DFT results

compound & space group & system & method & remark & result \\
\hline
CsAgHfF6 (cesium silver hafnium fluoride) & No. 149 & sheared by +2.25% between the [1-100] and [11-20] axes & vdW-DF-cx & - & energy relative to the unstrained cell 0.120 meV/atom; shear stress 0.061 GPa \\
KAgF2 (potassium silver fluoride) & No. 194 & biaxially strained by +3% in the (11-20) plane & PET-OMat-S (machine-learned potential) & - & energy relative to the unstrained cell 5.912 meV/atom; mean in-plane stress, positive in tension 1.768 GPa \\
rubidium cadmium chloride & No. 194 & biaxially strained by -1.5% in the (10-10) plane & PBEsol & - & energy relative to the unstrained cell 1.424 meV/atom; mean in-plane stress, positive in tension -0.554 GPa \\
PbSnSSe & No. 10 & ε_[100] = -0.5%, uniaxial & r2SCAN+rVV10 & - & energy relative to the unstrained cell 0.093 meV/atom; uniaxial stress, positive in tension -0.223 GPa \\
rock-salt indium nitride & No. 225 & biaxially strained by -0.8% in the (110) plane & rSCAN & - & energy relative to the unstrained cell 2.094 meV/atom; mean in-plane stress, positive in tension -3.188 GPa \\
ordered In0.5Ga0.25Al0.25Se & No. 5 & +4.5% (001) biaxial strain, out-of-plane dimension fixed & r2SCAN & - & energy relative to the unstrained cell 19.83 meV/atom; mean in-plane stress, positive in tension 2.298 GPa \\
HfTa2WO10 (hafnium tantalum tungsten oxide) & No. 99 & sheared by +1.8% between the [110] and [001] axes & r2SCAN & - & energy relative to the unstrained cell 0.226 meV/atom; shear stress 0.298 GPa \\
monoclinic arsenic triselenide & No. 14 & ε_[001] = -3%, uniaxial & LDA & doubtful: it relaxed to a cell whose proportions differ from the given one's by over 8% & energy relative to the unstrained cell 6.101 meV/atom; uniaxial stress, positive in tension -2.810 GPa \\
MgZn5S2Se4 & No. 8 & uniaxially strained by -1.5% along [001], zero transverse strain & PBEsol & - & energy relative to the unstrained cell 1.887 meV/atom; uniaxial stress, positive in tension -1.857 GPa \\
gold & - & uniaxially strained by +3% along [110], zero transverse strain & WC & doubtful & energy relative to the unstrained cell 11.19 meV/atom \\
AgLi2LaP2 & P-3m1 & -3% uniaxial strain along [0001] & PET-MAD-S 1.6 (machine-learned potential) & - & energy relative to the unstrained cell 5.541 meV/atom; uniaxial stress, positive in tension -3.356 GPa \\
hexagonal tantalum diboride & - & ε_[11-20] = -1%, uniaxial & PET-MAD-S 1.6 (machine-learned potential) & - & energy relative to the unstrained cell 1.291 meV/atom; uniaxial stress, positive in tension -4.484 GPa \\